When Ag2BiO3 (Pnna) (r2SCAN structure, axes a < b < c) is calculated with HSE06 + Boltzmann transport with a constant mean free path (remark: the same calculation in r2SCAN missed its lab check; its Fermi surface is small, so slight doping could change this greatly; so anisotropic that a polycrystal's value can lie far from the mean), the ordinary weak-field Hall coefficient at 295 K (negative if electron-like) (field along a) is -650 ×10⁻¹⁰ m³/C, the ordinary weak-field Hall coefficient at 295 K (negative if electron-like) (field along b) is -379 ×10⁻¹⁰ m³/C, the ordinary weak-field Hall coefficient at 295 K (negative if electron-like) (field along c) is 438 ×10⁻¹⁰ m³/C and the ordinary weak-field Hall coefficient at 295 K (negative if electron-like) (averaged over directions) is -197 ×10⁻¹⁰ m³/C.
When the gas-phase dissociative ionization e⁻ + GaH(OtBu) → Ga(OtBu) + H⁺ + 2 e⁻ is calculated with PBE0-D3(BJ)//ωB97X-D3(BJ) (remark: not checked against measurements), the thermochemical threshold energy at 0 K is 14.69 eV.
We ran optB88-vdW//r2SCAN+rVV10 on the reaction RuO3(OH)* + H2 → RuHO2(OH)2* on TiN(111), with a full layer of O in the places of the next N, and H on one O in three, carrying the product of O-H* + RuO4 → O* and (RuO4·H)* (supercell area of 0.93 nm²) (remark: not checked against measurements; a structure isn't fully relaxed; includes a rearrangement of the surface; the adsorbed molecule has a nearly broken bond; the reference surface relaxed to a lower form) and found that its activation barrier (from the adsorbed state) is 1.16 eV.
When the product adduct in the gas-phase ligand-exchange reaction of RhF6 with SiH2Cl2 to give RhClF5 and SiH2ClF (S = 3/2) is calculated with ωB97X-D3(BJ), the Si-F distance (bond that the reaction forms) is 1.59 Å and the Si-F Mayer bond order (bond that the reaction forms) is 1.20.
We ran HISS on low-density amorphous InGaZnO4 (mass density 5.53 g/cm³) containing an O_i defect (at a site where it rests at charge 0 as a peroxide ion, with O bonded to Zn at 1.98 Å, In at 2.17 Å, and O bonded to Ga at 1.99 Å, Zn at 2.05 Å, In at 2.57 Å) (remark: a learned potential made the glass; not checked against measurements, and a related check on crystals missed; a single hole may be bound too weakly; one site in one model) and found that its transition level below conduction band (0/-1) is 0.54 eV, its transition level below conduction band (-1/-2) is 2.02 eV, its transition level above valence band (0/-1) is 3.03 eV and its transition level above valence band (-1/-2) is 1.55 eV.
When an In atom (with a share of the trapped electrons; neighbours O at 2.13, 2.21, 2.25, 2.37 and 2.45 Å; nearest metal Ga at 2.59 Å; 3.74 Å from the defect) at interstitial H (charge -1; as a hydroxyl; nearest metals Zn at 2.3 Å, Zn at 2.4 Å, Ga at 2.7 Å, Zn at 2.7 Å and Ga at 2.7 Å) in amorphous multicomponent oxide with In, Ga and Zn cations in a mole ratio of 2:2:1 is calculated with LAK ΔSCF on r2SCAN geometries (remark: not checked against measurements; a learned potential made the glass; the structure isn't a minimum in HSE06; metals trap two of the electrons, and in HSE06 such forms are almost never as stable as charge +1; without the cell's charged background, about 0.2 eV higher per unit of positive charge), the core-level In 3d binding-energy shift (relative to its element's mean in the defect-free film) is -0.44 eV.
We ran LAK on r2SCAN geometries on a Zn atom (neighbours O at 1.95, 1.98, 2.08 and 2.18 Å; H at 1.73 Å; nearest metal Zn at 3.06 Å; 1.73 Å from the defect) at interstitial H (charge 0; as H on metal; nearest metals Zn at 1.7 Å, Zn at 2.0 Å, Zn at 3.0 Å, Zn at 3.2 Å and In at 3.3 Å) in amorphous multicomponent oxide with In, Ga and Zn cations in a mole ratio of 1:1:4 (remark: a learned potential made the glass; the structure isn't a minimum in HSE06; the isotropic part lacks core polarization; this form is never the stable one in HSE06) and found that its isotropic ⁶⁷Zn hyperfine coupling is -71.2 MHz, its principal ⁶⁷Zn hyperfine value (smallest in size) is -52.0 MHz, its principal ⁶⁷Zn hyperfine value (middle in size) is -68.9 MHz and its principal ⁶⁷Zn hyperfine value (largest in size) is -92.7 MHz.
We ran optB88-vdW//rev-vdW-DF2 on the Ir(CO) adsorbate on Ir(211) (remark: the same calculation in rev-vdW-DF2 missed its lab check) and found that its formation energy (against Ir(s), CH4(g), H2O(g) and H2(g)) is 0.75 eV.
We ran RPBE + dilute-defect thermodynamics on W vacancy in W5Si3 (I4/mcm) (site of multiplicity 16 and symmetry m..) (remark: the same calculation in r2SCAN missed its lab check on diffusion in compounds) and found that its effective (Arrhenius) formation energy at 300 °C (stoichiometric crystal) is 1.19 eV, its effective (Arrhenius) formation energy at 300 °C (0.2 at.% excess Si) is 0.83 eV and its effective (Arrhenius) formation energy at 300 °C (0.2 at.% excess W) is 1.32 eV.
When gaseous Hthd (name: 2,2,6,6-tetramethyl-3,5-heptanedione (enol)) is calculated with ωB97X-D3(BJ), the Hirshfeld charge on each CH3 group is 0.02 e, the least positive Hirshfeld charge on one C atom that bears no H is -0.01 e, the most positive Hirshfeld charge on one C atom that bears no H is 0.14 e, the Hirshfeld charge on the OH group is -0.03 e, the Hirshfeld charge on the CH group is -0.09 e and the Hirshfeld charge on the O atom that bears no H is -0.24 e.
We ran r2SCAN-D4//ωB97X-D3(BJ) on the gas-phase dissociative electron attachment e⁻ + ZnCl(OtBu) → ZnCl⁻ + OtBu (remark: not checked against measurements) and found that its thermochemical threshold energy at 0 K is 1.43 eV.
We ran r2SCAN+rVV10 on MoCl5 adsorbed on a full inhibitor layer of CF3COOH (bound by CF3COOH → C2OF3* + O* + ½ H2; 3.4 per nm²), less one molecule per cell, on bare W(110) (1.48 nm² cell) and found that its shortest distance from the molecule's Cl to the surface's W is 2.56 Å, its height of the precursor's Mo above the undisturbed layer's top heavy atom is 0.3 Å and its net Bader charge of the adsorbed molecule is -0.70 e.